Calculated properties

With DFT-HSE06, we obtain for ordered Sr$_{0.5}$Ca$_{0.5}$O$_{3}$ (C2, no. 5) an energy of mixing from SrO3 and CaO3 in the Aea2 structure of 0.373 meV/atom.